Calculated properties

1. interstitially dissolved N at the [1-10] symmetric tilt Σ3 (112) grain boundary in CsCl-type RhAl, area per solute atom of 0.87 nm²: PBEsol (remark: not checked against measurements) solute-induced change in the work of separation per solute atom in the Rice-Wang model, lowest-energy site on either fracture surface (negative = embrittling) -0.56 eV
2. Rh (space group Fm-3m), randomly placed P atoms on Rh sites, 12.0 per 100 lattice sites: PBEsol (remark: many defects may have changed form on relaxing) closest P···P contact 2.79 angstrom, minimum P–Rh nearest-neighbor distance 2.23 angstrom, closest Rh···Rh contact 2.47 angstrom